Calculated properties

compound	system	theory	remark	per-cell infrared absorption intensity for light polarized normal to the surface [km/mol]
(101)-oriented alpha-cristobalite SiO2 with 4.9 Q3 Si-OH surface sites per nm²	band of the Si-O stretch of OH bonded to Si (mixed with the bend of OH bonded to Si; motion of the slab's own bonds; the lower in wavenumber of 2 such; one mode per cell) at the reacting site before the step O-MoCl4* + N2H4 → O-MoCl3(NHNH2)* + HCl (earlier: MoCl5 binds at O-H and loses Cl as HCl), cell area 1.6 nm²	r2SCAN+rVV10	not checked against measurements	18